Crystal, Space group, Functional, Remark, Result, lab value
Bi4O11Ta2, P-1, HSE, -, computed lowest direct bandgap 4.14 eV; computed fundamental gap including spin–orbit effects 3.76 eV; density 9.16 g/cm^3; energy relative to competing phases -1 meV atom⁻¹, Bi4O11Ta2 (phase not stated): density = 9.306 g/cm³ (from XRD lattice parameters)
InSiTe3, P-31m, HSE, -, computed lowest direct bandgap 1.25 eV; computed fundamental gap including spin–orbit effects 0.81 eV, -
rhombohedral arsenic telluride, -, HSE, -, computed lowest direct bandgap 0.41 eV; computed fundamental gap including spin–orbit effects 0.21 eV, "As2Te3 (monoclinic, C2/m): band gap = 1.0 eV (0 K)"
BaTb2O4, Pnma, HSE, 4f levels left out, computed lowest direct bandgap 4.72 eV, -